Simulation summary

At the r2SCAN level, nepheline (KNa3Al4Si4O16) shows an electron effective mass in the ab plane of 0.50 m0 and a me*[001] of 0.49 m0.
At the r2SCAN level, intermetallic Ti2RuIr (space group Fm-3m) shows a L* value of 78, an a* value of 2, a b* coordinate in CIELAB colour space of -3 and a colour coordinate C* (CIELAB) of 3.
At the r2SCAN level, F1 H5 K2 Si1 (space group I4mm) shows a conduction-band effective mass of 0.59 m0.
At the r2SCAN level, As1 Mn1 S1 (space group P21/c) shows a number of electrons in occupied 3d states per Mn atom of 5.4, an occupied Mn 3d band centre relative to EF of -3.79 eV, a number of electrons in occupied 4s states per As atom of 1.8, an occupied As 4s band centre relative to EF of -11.08 eV, a number of electrons in occupied 4p states per As atom of 3.5 and an occupied As 4p band centre relative to EF of -3.66 eV.
According to r2SCAN, As1 O1 Y2 (space group Pmmn) has a reflectance at 450 nm of 27 %, a reflectance at 550 nm of 27 %, a reflectance at 633 nm of 23 % and a reflectance at 650 nm of 23 %.
At the r2SCAN level, La6Ru2IrAu (space group R3) shows a L* value of 77, an a* value of -1, a b* coordinate in CIELAB colour space of 1 and a colour coordinate C* (CIELAB) of 1.
According to r2SCAN, intermetallic Pd3Cu7 (space group C2/m) has a K0 of 170 GPa.
At the r2SCAN+rVV10 level, Si1 Te3 V1 (space group P-1) shows a magnetization M of 0.40 μB per atom.